Computed values

formula & space group & theory & remark & ΔE$_f$ [eV atom⁻¹] \\
\hline
Ta$_3$Al$_2$ & #127 & vdW-DF3-opt2 & doubtful: it includes the strain energy of another functional's geometry & -0.20 \\
Ir$_3$Ni$_7$ & #12 & DFT (PBEsol) & - & 0.04 \\